Calculated properties

Mg2BN2Br [C2/c]
functional: MACE-MPA-0 (machine-learned potential)
remark: without LO-TO splitting
highest phonon wavenumber at q = 0 (without LO–TO splitting): 1666 cm⁻¹